Computed values

| formula | symmetry | functional | remark | result |
|---|---|---|---|---|
| trigonal Ca2SrTe3 | P-3m1 | HSE06 + SOC | - | undoped Seebeck coefficient with scattering by density of states (900 K) -104 μV/K |
| InTe2Se | P21/m | r2SCAN + SOC | The undoped crystal's own electrons and holes change the coefficient by 10 μV/K or more up to 10²¹ per cm³ at 300 K, up to 10²¹ at 600 K and up to 10²¹ at 900 K, and the second set's often at heavier doping and lower temperature too. Those values, of which some even have their sign reversed, hang on the overlap, and on giving electrons and holes the same relaxation time. r2SCAN can close a real gap | undoped Seebeck coefficient with scattering by density of states (900 K) 1 μV/K |
| orthorhombic ordered Sr0.5Ca1.5Si | Pmc21 | r2SCAN + SOC | The undoped crystal's own electrons and holes change the coefficient by 10 μV/K or more up to 10¹⁸ per cm³ at 600 K and up to 10¹⁹ at 900 K, and the second set's often at heavier doping and lower temperature too. Those values, of which some even have their sign reversed, hang on the gap, and on giving electrons and holes the same relaxation time. r2SCAN usually makes a gap too narrow. HSE06 gives these bands a gap of 0.81 eV | undoped Seebeck coefficient with scattering by density of states (300 K) -1013 μV/K |
| cubic double perovskite Ba2O6UZn | - | r2SCAN + SOC | The undoped crystal's own electrons and holes change the coefficient by 10 μV/K or more up to 10¹⁹ per cm³ at 900 K, and the second set's often at heavier doping and lower temperature too. Those values, of which some even have their sign reversed, hang on the gap, and on giving electrons and holes the same relaxation time. r2SCAN usually makes a gap too narrow. HSE06 gives these bands a gap of 3.27 eV; The electrons are so heavy that they may hop rather than move in bands, which the calculation assumes | undoped Seebeck coefficient with scattering by density of states (900 K) 959 μV/K |